Calculated properties

Task: estimate the hybrid DFT (HSE06) result for InAlPAs (R3m) ((0001)-plane biaxial strain: +1%).
Answer: theoretical smallest direct gap 1.969 eV

Task: estimate the HSE06+D3 result for SO2 (P1) (at a pressure of 1 GPa).
Answer: theoretical smallest direct gap 4.774 eV

Q: What does HSEsol+SOC give for KLuRuH6 (F-43m)?
A: The theoretical smallest direct gap is 3.666 eV.

Task: estimate the PBEsol0 result for Y4InAl2N7 (R3m) (using the Sc4InAl2N7 cell parameters).
Answer: theoretical smallest direct gap 2.610 eV

Q: What does LC-ωPBE give for L21 NbFe2Al?
A: The theoretical smallest direct gap is 5.745 eV.

Task: estimate the r2SCANh result for MgCdZn3S5 (R3m) (-1% uniaxial strain along [1-100]).
Answer: theoretical smallest direct gap 2.880 eV

Task: estimate the PBEsol+D4 result for Na2ZnSiSe4 (I-42m).
Answer: theoretical smallest direct gap 1.897 eV

Task: estimate the HSEsol result for HgCdTe2 (P3m1) (using the PbCdTe2 cell parameters).
Answer: theoretical smallest direct gap 0.358 eV